DFT results

Calculations on the etch step Cl2(g) → 2 Cl (each on 3 Ru) (Cl2 breaking its Cl-Cl bond) on bare Ru(0001) (1.01 nm² cell) with r2SCAN+rVV10 (remark: not checked against measurements) yield a reaction energy with the separated reactants as the zero of energy of -5.68 eV. With rev-vdW-DF2, we obtain for the reaction MoCp2Cl2* + Si(CH3)3* → MoCp2Cl* + SiCl(CH3)3* on Mo(110) (remark: this method puts whole depositions too far uphill) an energy change of the surface reaction, each species adsorbed on its own of -1.66 eV.